Calculated properties

gaseous GeHFCl2, name: dichlorofluorogermane | G0W0@ωB97X-D3(BJ)//ωB97X-D3(BJ) | ionisation energy of occupied level 7, counted from the highest, degenerate levels grouped 16.2 eV | ionisation energy of occupied level 8, counted from the highest, degenerate levels grouped 19.5 eV
reaction Cu(acac)2* → Cu(CH3C(O)CHC(CH2)O)(acac)* + H* on Al-terminated θ-CuAl2(001), acac: acetylacetonate | rev-vdW-DF2 (remark: it probably has a faster way to split) | change in forward activation energy on including zero-point energy -0.17 eV
amorphous InZnO_x (In/Zn = 5/1), Zn atom (bonded to 4 O at 1.92 to 2.06 Å), quenched sample no. 6, free of defects | r2SCAN with semicore states (remark: such values missed their lab check; a learned potential made the glass) | zinc-67 quadrupolar coupling C_Q -23.5 MHz
the reaction HCl* → Cl* + H* on Si-terminated IrSi(011) (axes b < a < c) precovered with 5.1 OH per nm², 1.57 nm² cell | rev-vdW-DF2 | Cl–H distance in the transition state, breaking bond 1.44 Å | absolute value of the transition-state imaginary frequency, frozen slab 81 1/cm | total net Bader charge of the adsorbed species in the TS geometry -0.14 e | change in forward activation energy on including zero-point energy -0.08 eV
Ru(0001) surface step N<sub>2</sub>H<sub>4</sub>(a) → NH<sub>2</sub>NH(a) + H(a) (1.9 MeCp/nm² preadsorbed), A = 1.59 nm² | harmonic transition-state theory on optB88-vdW//rev-vdW-DF2 (remark: the same calculation in rev-vdW-DF2 missed its lab check on clean surfaces' barriers) | log10 of the forward rate coefficient in s⁻¹ at 200 °C 7.0 | log10 of the forward rate coefficient in s⁻¹ at 300 °C 8.0 | log10 of the forward rate coefficient in s⁻¹ at 400 °C 8.7 | log10 of the reverse rate constant in s⁻¹ at 300 °C, per site at unit coverages 0.8
•Ge≡Ge3 defect near the HfO<sub>2</sub>/Ge(001) interface, 0.7 Å into the Ge from interface 2, the lower (001) face of Ge against HfO2, total charge 0, reaction: among the atoms of Ge• + HCl, a step that breaks Ge-Ge, Hf-O and O-H and forms Ge-H and Hf-Cl | HSE06 (remark: one path at one site in one model; an end point may not be fully relaxed; not checked against measurements) | E<sub>IS</sub> − E(DB⁰) − E(HCl, gas) -1.30 eV
hydroxyl-covered (0001) face of alpha-Al<sub>2</sub>O<sub>3</sub> with 15.3 bridged OH groups/nm², band of the O-H stretch of OH bonded to two Al (the lower in wavenumber of 2 such; 2 modes per cell) at the reacting site before the step O-H* + HfBr4 → O-HfBr3* + HBr, simulation cell of 1.4 nm² | PBEsol (remark: such values missed their lab check in r2SCAN+rVV10) | intensity-weighted band center in the harmonic approximation 3674 1/cm
GaN, vacancy-Sc pair (V<sub>Ga</sub>–Sc<sub>Ga</sub>), -2 charge state, S = 1/2, symmetry close to C1 | r2SCAN on HSE06 geometries | spin population summed over all Ga atoms -0.02 electrons | spin population summed over all N atoms 1.02 electrons | spin population summed over all Sc atoms 0.00 electrons